Simulation summary

rhombohedral bismuth [R-3m, #166], shear strain of +1.5% between the [1-100] and [0001] directions
functional: DFT (LDA)
E_strained − E_unstrained: 0.382 meV per atom
shearing stress (τ): 0.289 GPa

Hf2ZrSe4Te2 [C2/m, #12], ε_biax = +3% in the (100) plane
functional: PBE+D3(BJ)
E_strained − E_unstrained: 9.772 meV per atom
mean in-plane stress (negative in compression): 1.975 GPa

YScSi2O7 [C2, #5], ε_biax = -0.5% in the (001) plane
functional: PET-OMAD-S (machine-learned potential)
E_strained − E_unstrained: 0.413 meV per atom
mean in-plane stress (negative in compression): -1.081 GPa

intermetallic MnFeNi2 [Pmmm, #47], (010)-plane biaxial strain: +1.5%, cell clamped out of plane
functional: MEAM (force field)
E_strained − E_unstrained: 5.719 meV per atom
mean in-plane stress (negative in compression): 5.081 GPa

Ba2ZrTiO6 (barium zirconium titanium oxide) [Fm-3m, #225], -1.5% [111] uniaxial strain, lateral dimensions fixed
functional: CHGNet 0.3.0 (machine-learned potential)
E_strained − E_unstrained: 2.455 meV per atom
uniaxial stress (+ tensile, − compressive): -3.740 GPa

wurtzite copper(I) chloride [P63mc, #186], ε_biax = +3% in the (0001) plane
functional: GFN1-xTB (tight binding)
E_strained − E_unstrained: 8.586 meV per atom
mean in-plane stress (negative in compression): 2.190 GPa

hafnium silicate [F-43m, #216], ε_biax = -1% in the (001) plane
functional: SevenNet-l3i5 (machine-learned potential)
E_strained − E_unstrained: 1.106 meV per atom
mean in-plane stress (negative in compression): -0.755 GPa

gallium selenide, freestanding sheet, isotropic in-plane strain of -1%
functional: DFT-PBEsol
E_strained − E_unstrained: 2.212 meV per atom

Li2AgSb (lithium silver antimonide) [Cmcm, #63], ε_biax = +1.6% in the (001) plane
functional: DFT (r2SCAN)
E_strained − E_unstrained: 1.875 meV per atom
mean in-plane stress (negative in compression): 0.878 GPa

B1 yttrium nitride, (001)-plane biaxial strain: +1.6%, cell clamped out of plane
functional: DFT-PBEsol
E_strained − E_unstrained: 8.665 meV per atom
mean in-plane stress (negative in compression): 6.276 GPa

hexagonal molybdenum phosphide, ε_biax = -0.8% in the (0001) plane
functional: PET-MAD-S 1.6 (machine-learned potential)
E_strained − E_unstrained: 2.087 meV per atom
mean in-plane stress (negative in compression): -2.818 GPa

intermetallic TiMo5 [P4/mmm, #123], -2% [100] uniaxial strain
functional: CHGNet 0.3.0 (machine-learned potential)
E_strained − E_unstrained: 2.962 meV per atom
uniaxial stress (+ tensile, − compressive): -2.923 GPa

intermetallic CaMnPb2 [I-4m2, #119], ε_biax = +1% in the (001) plane
functional: SevenNet-l3i5 (machine-learned potential)
E_strained − E_unstrained: 0.883 meV per atom
mean in-plane stress (negative in compression): 0.525 GPa

Fe2Pt2PdNi [Cm], +2.4% uniaxial strain along [100]
functional: EAM (force field)
E_strained − E_unstrained: 2.116 meV per atom
uniaxial stress (+ tensile, − compressive): 2.349 GPa

BST50 [Fm-3m, #225], ε_biax = -0.75% in the (001) plane
functional: MACE-MPA-0 (machine-learned potential)
E_strained − E_unstrained: 1.499 meV per atom
mean in-plane stress (negative in compression): -2.560 GPa

Cs3Cl2Br [Immm], -3.6% uniaxial strain along [100]
functional: vdW-DF-cx
E_strained − E_unstrained: 1.876 meV per atom
uniaxial stress (+ tensile, − compressive): -0.372 GPa

4H-silicon carbide [P63mc, #186], +2% [11-20] uniaxial strain, lateral dimensions fixed
functional: MACE-MPA-0 (machine-learned potential)
E_strained − E_unstrained: 5.896 meV per atom
uniaxial stress (+ tensile, − compressive): 8.860 GPa

HfSSe [R3m, #160], +2.4% [1-100] uniaxial strain
functional: PET-OMat-S+D3(BJ) (machine-learned potential)
E_strained − E_unstrained: 4.082 meV per atom
uniaxial stress (+ tensile, − compressive): 2.501 GPa

NiAs-type PtSb [P63/mmc], +1% biaxial strain in the (0001) plane
functional: PET-OMAD-S (machine-learned potential)
E_strained − E_unstrained: 2.390 meV per atom
mean in-plane stress (negative in compression): 1.862 GPa

ordered Si0.0625Ge0.9375 [P3m1, #156], ε_biax = -1% in the (0001) plane
functional: Tersoff (force field)
E_strained − E_unstrained: 2.673 meV per atom
mean in-plane stress (negative in compression): -1.933 GPa

Mo2N [I41/amd], +2% uniaxial strain along [001]
functional: CHGNet 0.3.0 (machine-learned potential)
E_strained − E_unstrained: 0.748 meV per atom
uniaxial stress (+ tensile, − compressive): 0.531 GPa

PtVGeSi [Pm, #6], ε_biax = +3% in the (001) plane
functional: PET-OMat-S (machine-learned potential)
E_strained − E_unstrained: 14.68 meV per atom
mean in-plane stress (negative in compression): 4.826 GPa

In4N3As [Amm2, #38], ε_biax = +1% in the (010) plane
functional: PET-OMAD-S (machine-learned potential)
E_strained − E_unstrained: 1.708 meV per atom
mean in-plane stress (negative in compression): 1.486 GPa

h-boron nitride, -2.4% [1-100] uniaxial strain
functional: DFT (LDA)
E_strained − E_unstrained: 13.87 meV per atom
uniaxial stress (+ tensile, − compressive): -21.30 GPa